formula; symmetry; system; functional; remark; formation energy from the elements [eV atom⁻¹]
Ag6TaNbS8; P-4m2; -; r2SCAN; -; -0.58
Cu4CdBaO6; Pmm2; -; r2SCAN; -; -1.17
Mn2LaSr2O7; I4mm; spins ferromagnetic; rSCAN; doubtful: it includes the strain energy of another functional's geometry; -2.93
PtSi2; C2/m; -; LAK; doubtful: it includes the strain energy of another functional's geometry; -0.21